crystal; space group; functional; elastic modulus C44 [GPa]; Hill-averaged Poisson ratio; polycrystalline longitudinal sound velocity [km s⁻¹]; polycrystalline transverse sound velocity [km s⁻¹]; Debye temperature Θ_D from the average sound velocity [K]
SrGe4; #139; MACE-MPA-0 (machine-learned potential); 9.70; 0.414; 3.391; 1.296; 153.1